Formula & System & Functional & Remark & Orders of magnitude in uptake-rate ratio, Mo(110) over hydroxylated Si₃N₄, at 250 °C & Orders of magnitude in uptake-rate ratio, Mo(110) over hydroxylated Si₃N₄, at 400 °C & Orders of magnitude in uptake-rate ratio, Mo(110) over hydroxylated Si₃N₄, at 550 °C \\
\hline
bare Mo(110) vs. β-Si₃N₄(0001) (6.0 nm⁻² OH, 6.0 nm⁻² NH) & initial uptake of MoO2Cl2 after the inhibitor (dimethylamino)trimethylsilane (100 Pa; a full layer wherever it stays), precursor at 10 Pa & transition-state theory on optB88-vdW//r2SCAN+rVV10 (no better than guessing on published processes) & r2SCAN+rVV10 missed its lab check on sticking probabilities; first steps on ideal surfaces, not a film's selectivity; the slab has a lower form; this approach missed its lab check on selectivity; uptake on Mo(110) may be too high; uptake on hydroxylated Si3N4 is rough & 12.0 & 10.3 & 9.1 \\